According to SevenNet-0 (machine-learned potential), TaTiW₂ [P2/m] has a bulk modulus of 215 GPa.